First-principles data

r²SCAN run on hexagonal Ni2SrGe [P63/mmc, no. 194], species: Sr finished: energy to give off solid Sr = 0.57 eV per Sr atom, mass of strontium liberated in step 1 relative to initial sample mass = 21.0 %